DFT results

full-Heusler Fe<sub>2</sub>TiSi was studied in r2SCAN, where its density equals 6.93 g/cm³, its energy above competing phases equals -37 meV/atom and its cohesive energy equals 5.20 eV/atom.